Simulation summary

r²SCAN predicts that the SnSr2(001) surface (space group #62) (10.0 Å thick film) has a calculated smallest direct gap of 0.412 eV.